We ran hybrid DFT (HSE06) on Co₂PdAu₆ [C2/m, #12] and found that its ΔHf is -0.10 eV atom⁻¹. We ran hybrid DFT (HSE06) on Hf₂CoNi₆ [C2/m, #12] (remark: doubtful: it includes the strain energy of another functional's geometry) and found that its ΔHf is -0.37 eV atom⁻¹. We ran r2SCAN+rVV10 on Ta5Ru [C2/m] (remark: doubtful: it includes the strain energy of another functional's geometry) and found that its ΔHf is -0.22 eV atom⁻¹. We ran DFT (PBEsol) on In₁₀N₂AsP₅Sb₂ [Pm, #6] and found that its ΔHf is 0.01 eV atom⁻¹. When Hf₂Cu₂GeSiBiSb [I2₁2₁2₁, #24] is calculated with PET-OMat-S (machine-learned potential), the ΔHf is -0.18 eV atom⁻¹. When Zr₄NiGa [I422, #97] is calculated with DFT (LDA) (remark: doubtful: it includes the strain energy of another functional's geometry), the ΔHf is -0.39 eV atom⁻¹. When InGaAlSb₃ [Amm2, #38] is calculated with hybrid DFT (HSE06) (remark: doubtful: it includes the strain energy of another functional's geometry), the ΔHf is 0.02 eV atom⁻¹. We ran DFT (LDA) on NaLiZnTe₂ [P3m1, #156] (remark: doubtful: it includes the strain energy of another functional's geometry) and found that its ΔHf is -0.73 eV atom⁻¹. When a two-dimensional (2D) nanosheet of VSn₃SSe₇ [Cm, #8] (1 layer thick) is calculated with BEEF-vdW (remark: doubtful: it includes the strain energy of another functional's geometry), the ΔHf is -0.33 eV atom⁻¹. When In2SiS2Se [P-1] is calculated with SCAN (remark: doubtful: it includes the strain energy of another functional's geometry), the ΔHf is -0.55 eV atom⁻¹. We ran PET-OMat-S (machine-learned potential) on Ti4MnSe8 [F-43m] and found that its ΔHf is -1.01 eV atom⁻¹. We ran DFT (PBEsol) on HfSeTe [F4̄3m, #216] and found that its ΔHf is -1.03 eV atom⁻¹.